First-principles data

Al₃InAs₄ (No. 215), Cr on the In site (Cr_In), ordered phase of the alloy by HSE06 (remark: this method missed its lab check on levels) -> zero-phonon energy for electron capture at a centre of charge 0 1.21 eV, d_FC (electron capture, initial charge state 0) 0.19 eV, mean energy of the phonons coupled to electron capture by a center of charge 0 31 meV, lower limit on the Huang–Rhys factor for electron capture by a center of charge 0 6.1, classical barrier for electron capture by multiphonon emission at a center of charge 0 1.38 eV, peak photon energy emitted if electron capture by the 0 charge state is radiative 1.02 eV
vacancy on an O site with F incorporated, near the interface of Al₂O₃ on 4H-SiC(0001), d = 0.8 Å into a-Al₂O₃ from interface 1, 4H-SiC(0001) Si face / a-Al₂O₃ by r2SCAN (remark: one site in one model; a lower structure may be missing; not checked against measurements) -> E_b(F) (free-atom reference, E_F = E_V of 4H-SiC, positive if bound) 6.27 eV
diamond cubic Si, Ge–Au defect pair (Ge_Si–Au_Si), net spin moment: 2 μB for charge +1, 3 μB for charge 0 by HISS (remark: the spin is unsure; such values missed their lab check) -> Franck–Condon energy E_FC in final charge state +1, from the ground-state geometry of initial charge state 0 0.12 eV, Huang–Rhys factor in charge state +1, starting from the geometry of charge state 0 5.7, effective phonon energy at charge +1, +1/0 configuration coordinate 20 meV, Franck–Condon energy E_FC in final charge state 0, from the ground-state geometry of initial charge state +1 0.11 eV, Huang–Rhys factor in charge state 0, starting from the geometry of charge state +1 5.6, effective phonon energy at charge 0, +1/0 configuration coordinate 21 meV
amorphous SiO_x network with stoichiometry x = 1.75 (represented by Si₄₀O₇₀), one HF molecule by transition-state theory on r2SCAN+rVV10 (remark: not checked against measurements; the glass is a bond-switching model; uncertain by an order of magnitude or more; a real film may be far more permeable; in some cells one of the path's saddles is unconfirmed, so the barrier may be too low) -> log10 P (P in mol m⁻¹ s⁻¹ Pa⁻¹, dilute gas, 200 °C, median of 5 cells) -16.5, log10 P (P in mol m⁻¹ s⁻¹ Pa⁻¹, dilute gas, 400 °C, median of 5 cells) -16.1, log10 P (P in mol m⁻¹ s⁻¹ Pa⁻¹, dilute gas, 900 °C, median of 5 cells) -15.6
2H-MoSe₂, Bi on the Se site (Bi_Se) by DD-RSH-CAM (remark: spin-orbit coupling matters here, and is left out; this method missed its lab check) -> (0/-) CTL above the VBM 0.24 eV, (0/-) CTL below the CBM 1.14 eV
wurtzite AlN, vacancy–Sc defect pair (V_N–Sc_Al), charge -1, spin 1, about Cs symmetry, nucleus: Sc with 3 N at 2.11 to 2.16 Å, part of the defect and with the most spin by PBEsol on HSE06 geometries (remark: not checked against measurements) -> scandium-45 quadrupole coupling constant (QCC) 11.6 MHz
Co (No. 194), [1̄21̄0] step on the (101̄0) surface, vicinal surface: (202̄1), unreconstructed, step height: one layer, terrace width: 7.9 Å, terrace termination: short d_12, edge termination: 2nd lowest PBEsol energy, min. CN: 6 (Co) by LDA on rescaled PBEsol geometries (remark: such dipoles came out smaller than the few measured ones) -> step dipole moment per repeat unit (positive when it reduces the work function) 0.191 D
surface of amorphous InGaZnO₄, initially clean, with HCl adsorbed at an areal density of 7.7 nm⁻², 1.16 nm^2 surface supercell by rev-vdW-DF2//r2SCAN+rVV10 (remark: a rebuilt layer, which a real surface needn't reach; one patch of a glass that a learned potential made) -> shift of the vacuum level from the unmodified surface, relative to the potential deep in the slab 0.39 eV
6-layer stack of WS₂ in AbA BcB CaC AbA BcB AbA stacking, anion positions in capital letters, lowest atomic plane first by rev-vdW-DF2 with spin-orbit coupling (remark: not checked against measurements) -> absolute Γ-point VBM position (referenced to the vacuum above) -5.341 eV, layer-projected weight of the valence band maximum (VBM) on layer 1 from the bottom 0.00 %, layer-projected weight of the valence band maximum (VBM) on layer 2 from the bottom 2 %, layer-projected weight of the valence band maximum (VBM) on layer 3 from the bottom 12 %, layer-projected weight of the valence band maximum (VBM) on layer 4 from the bottom 34 %, layer-projected weight of the valence band maximum (VBM) on layer 5 from the bottom 41 %
gaseous SnCl3(NC4H8), name: trichloro(pyrrolidino)tin by G0W0@ωB97X-D3(BJ)//ωB97X-D3(BJ) (remark: not checked against measurements) -> binding energy of occupied level 20 counted down from the HOMO, degenerate levels counted once 24.9 eV, binding energy of occupied level 21 counted down from the HOMO, degenerate levels counted once 25.6 eV, binding energy of occupied level 22 counted down from the HOMO, degenerate levels counted once 28.5 eV
cubic ZnS, Cr on the Zn site (Cr_Zn), net spin moment: 3 μB for charge +1, 4 μB for charge 0 by HSE06 (remark: such values missed their lab check) -> emission FWHM at 0 K for electron capture in charge state +1 0.26 eV, luminescence band width at 0 K for capture of a hole by the defect with charge 0 0.25 eV
m-HfO₂, Cu–Sn defect pair (Cuᵢ–Sn_Hf), charge 0, spin 1/2, about C1 symmetry, nucleus: Cu with 3 O at 1.97 to 2.03 Å, 1 Sn at 2.45 Å and 2 Hf at 2.75 Å, part of the defect, 2.45 Å from the atom with the most spin by HSE06 (remark: transition-metal guests' couplings missed their lab check; this charge is never the stable one; the orbital term is left out, and may be large) -> dipolar ⁶³Cu hyperfine coupling A_dip (A∥ = A_iso + 2A_dip) 33.1 MHz